When CdZn2S2Te [P3m1] (-1% biaxial strain in the (11-20) plane) is calculated with DFT-PBEsol, the volume per atom is 24 Å^3/atom.
We ran PET-MAD-S 1.6 (machine-learned potential) on CdHgBe3Se5 [Imm2] (remark: without LO-TO splitting) and found that its ω_max(Γ) is 538 cm^-1.
When an ultrathin sheet of Mo2SSe3 (biaxial in-plane strain ε = +1.6%) is calculated with HSE06@PBE, the calculated electronic band gap is 1.7 eV.
When Ni2InBi [Pmn2_1] ((010) in-plane biaxial strain of +4.5%) is calculated with DFT-PBE, the calculated electronic band gap is 0.0 eV.